{"compound": "4-formula-unit SrTiO3 perovskite supercell with 1 Hf substituted for Ti", "system": "(110) epitaxial film at a biaxial misfit strain of -2%, P1 phase", "method": "DFT-LDA", "remark": "not checked against measurements; for one orientation of the dopants", "E(strained) − E(stress-free) [meV per formula unit]": 62.3, "average in-plane stress (tensile positive) [GPa]": -7.4}
{"compound": "perovskite SrTiO3 with 1 Ba for Sr in 4 formula units", "system": "(111) film at +2% biaxial strain, space group Pm", "method": "DFT-LDA", "remark": "not checked against measurements; for one orientation of the dopants; its symmetry isn't settled", "E(strained) − E(stress-free) [meV per formula unit]": 50.2, "average in-plane stress (tensile positive) [GPa]": 6.5}
{"compound": "SrTiO3 with the perovskite structure", "system": "I4cm phase under (001) epitaxial strain to match CaRuO3", "method": "r2SCAN+rVV10", "remark": "not checked against measurements", "E(strained) − E(stress-free) [meV per formula unit]": 43.6, "average in-plane stress (tensile positive) [GPa]": -6.2, "applied biaxial strain (positive for tension) [%]": -2.08}
{"compound": "rock-salt MgO supercell with 2 of its 16 Mg atoms replaced by Be", "system": "single SQS, (111) film under -2% biaxial strain, space group P1", "method": "r2SCAN+rVV10", "remark": "not checked against measurements", "E(strained) − E(stress-free) [meV per formula unit]": 17.5, "average in-plane stress (tensile positive) [GPa]": -8.0}
{"compound": "rutile TiO2 with 2 Al for Ti and 1 O vacancy in 8 formula units", "system": "lowest arrangement found, (001) film at 0% biaxial strain, space group Cm", "method": "r2SCAN+rVV10", "remark": "not checked against measurements", "E(strained) − E(stress-free) [meV per formula unit]": 0.0, "average in-plane stress (tensile positive) [GPa]": 0.0}
{"compound": "perovskite SrSnO3", "system": "(001) film at -1% biaxial strain, space group P21/m", "method": "r2SCAN+rVV10", "remark": "not checked against measurements", "E(strained) − E(stress-free) [meV per formula unit]": 11.8, "average in-plane stress (tensile positive) [GPa]": -2.9}
{"compound": "Ruddlesden-Popper Sr2TiO4", "system": "(001) film at -1% biaxial strain, space group I4/mmm", "method": "r2SCAN+rVV10", "remark": "not checked against measurements", "E(strained) − E(stress-free) [meV per formula unit]": 17.5, "average in-plane stress (tensile positive) [GPa]": -3.1}
{"compound": "Ruddlesden-Popper Sr2HfO4", "system": "(001) film at +2% biaxial strain, space group P42/ncm", "method": "DFT (PBEsol)", "remark": "not checked against measurements", "E(strained) − E(stress-free) [meV per formula unit]": 59.7, "average in-plane stress (tensile positive) [GPa]": 4.4}
{"compound": "rutile cell of 8 TiO2 formula units with 2 Ti replaced with Ga and 1 O atom removed", "system": "(110) epilayer commensurately strained on MoO2, most stable atomic arrangement identified, sp. gr. P1", "method": "r2SCAN+rVV10", "remark": "not checked against measurements; for one orientation of the dopants", "E(strained) − E(stress-free) [meV per formula unit]": 192.6, "average in-plane stress (tensile positive) [GPa]": -6.1, "strain applied to the film plane via the basal-plane lattice parameter (tension positive) [%]": 5.84, "in-plane strain imposed via lattice parameter c (positive = tensile) [%]": -6.49}
{"compound": "TiO2 in the rutile structure with Ti partially replaced by Al and Ta (1 and 1, respectively, in 8 formula units)", "system": "(101) epilayer commensurately strained on SnO2, most stable atomic arrangement identified, sp. gr. P1", "method": "DFT (PBEsol)", "remark": "not checked against measurements; for one orientation of the dopants", "E(strained) − E(stress-free) [meV per formula unit]": 121.6, "average in-plane stress (tensile positive) [GPa]": 11.0, "strain applied to the film plane via the basal-plane lattice parameter (tension positive) [%]": 3.85, "in-plane strain imposed via lattice parameter c (positive = tensile) [%]": 8.90}
{"compound": "4-formula-unit SrTiO3 perovskite supercell with 3 Ba substituted for Sr", "system": "lowest arrangement found, (110) film at +2% biaxial strain, space group Pm", "method": "r2SCAN+rVV10", "remark": "not checked against measurements; for one orientation of the dopants", "E(strained) − E(stress-free) [meV per formula unit]": 41.2, "average in-plane stress (tensile positive) [GPa]": 5.0}
{"compound": "BaTiO3 with the perovskite structure", "system": "(001) film at +3% biaxial strain, space group Amm2", "method": "DFT-LDA", "remark": "not checked against measurements", "E(strained) − E(stress-free) [meV per formula unit]": 57.2, "average in-plane stress (tensile positive) [GPa]": 4.7}